{"compound": "SnSc4Te7", "space_group": "P-3m1, no. 164", "method": "rVV10", "remark": "doubtful: the gap is so narrow that the bands may be inverted", "orientationally averaged effective hole mass (harmonic average) [m0]": 0.457}
{"compound": "BaSrTiTe4", "space_group": "P21/m, no. 11", "method": "optB88-vdW", "remark": "doubtful", "orientationally averaged effective hole mass (harmonic average) [m0]": 0.392}
{"compound": "Ga2SiTe", "space_group": "I-42d, no. 122", "method": "GGA-PBEsol", "orientationally averaged effective hole mass (harmonic average) [m0]": 0.134, "modulus of rigidity (Hill average) [GPa]": 32.33, "Hill-averaged Young's modulus [GPa]": 81.32, "c11 [GPa]": 85.43, "c12 [GPa]": 41.35}
{"compound": "Al4Te4BrClI2", "space_group": "P1", "method": "rVV10", "orientationally averaged effective hole mass (harmonic average) [m0]": 0.594, "modulus of rigidity (Hill average) [GPa]": 4.82, "Hill-averaged Young's modulus [GPa]": 12.94, "highest zone-center phonon frequency of the computed cell [cm^-1]": 481.2, "alloy formation enthalpy from the Cm parent compounds Al2Te2ClI and Al2Te2BrI [meV per atom]": 0.542, "ν_VRH": 0.342}